Computed values

α-cristobalite SiO$_{2}$(101) surface with 4.9 single silanol groups per nm², loss peak (mostly the O-H stretch of weakly hydrogen-bonded OH bonded to Si) in the infrared difference spectrum (after less before, reacting groups only, field normal to the surface, 20 cm-1 line width) of the step O-MoCl4* + H2O → O-MoCl3(OH)* + HCl (earlier: MoCl5 binds at O-H and loses Cl as HCl), simulation cell of 1.6 nm²
functional: r2SCAN+rVV10
remark: not checked against measurements; the product may have lower forms
infrared intensity lost (per cell, as that of one line of the same height): 9.3 km/mol

hydroxylated α-Al$_{2}$O$_{3}$(0001) with a bridging OH density of 15.3 nm⁻², loss peak (mostly the O-H stretch of hydrogen-bonded OH bonded to two Al; the higher in wavenumber of 2 such) in the infrared difference spectrum (after less before, reacting groups only, field normal to the surface, 20 cm-1 line width) of the step O-H* + O-Hf(OH)3* → (O)2Hf(OH)2* + H2O (earlier: HfCl4 binds at O-H and loses Cl as HCl, then H2O replaces the grafted group's Cl with OH, releasing HCl (three times)), simulation cell of 1.4 nm²
functional: r2SCAN+rVV10
remark: not checked against measurements; the product may have lower forms
infrared intensity lost (per cell, as that of one line of the same height): 99 km/mol

amorphous HfO2 with 6.7 OH per nm², loss peak (mostly the O-H stretch of weakly hydrogen-bonded OH bonded to two Hf; the lower in wavenumber of 2 such) in the infrared difference spectrum (after less before, reacting groups only, field normal to the surface, 20 cm-1 line width) of the step O-HfCl3* + H2O → O-HfCl2(OH)* + HCl (earlier: HfCl4 binds at O-H and loses Cl as HCl), 1.2 nm² cell
functional: r2SCAN+rVV10
remark: not checked against measurements; one small patch, and a learned potential made the glass; the product may have lower forms
infrared intensity lost (per cell, as that of one line of the same height): 79 km/mol